Calculated properties

r²SCAN predicts that Sc2 Te4 Zr1 [C2/m] has a formation energy from the elements of -1.30 eV/atom.

r²SCAN gives Al1 Hf1 Mo1 [Amm2] a formation energy from the elements of -0.35 eV/atom.

r2SCAN+rVV10 gives Ga1 Ge1 Se1 [R-3m] a formation energy from the elements of -0.44 eV/atom.

r²SCAN gives C4 Ga1 Nb6 [Cmcm] a formation energy from the elements of -0.64 eV/atom.

r²SCAN predicts that FePd2Au [P4/mmm] has a formation energy from the elements of -0.16 eV/atom.

r²SCAN gives Al1 In1 Rh2 [P4/mmm] a formation energy from the elements of -0.82 eV/atom.

r2SCAN+rVV10 predicts that Lu2 Rh1 Tl1 [P4/mmm] has a formation energy from the elements of -0.70 eV/atom.

revTPSS gives Rh4Ga13 [C2/m] a formation energy from the elements of -0.42 eV/atom.

r²SCAN predicts that TaCoNi2 [Amm2] has a formation energy from the elements of -0.26 eV/atom.

r²SCAN predicts that Ni5RhIn3Sn3 [Pmm2] has a formation energy from the elements of -0.25 eV/atom.

r²SCAN gives Hf1 Ni1 Si1 [Pnma] a formation energy from the elements of -0.91 eV/atom.

r²SCAN gives Be1 Br24 Cl12 Cs12 Pb11 [P1] a formation energy from the elements of -1.58 eV/atom.

r²SCAN predicts that Ag16 O48 Ta15 W1 [R-3] has a formation energy from the elements of -2.19 eV/atom.

r²SCAN predicts that Ca2 P3 Zn2 [C2/m] has a formation energy from the elements of -0.96 eV/atom.

r²SCAN gives Fe10 Si2 Zr1 [Immm] a formation energy from the elements of -0.21 eV/atom.

r²SCAN gives Cd1 Dy2 S4 [Fd-3m] a formation energy from the elements of -1.96 eV/atom.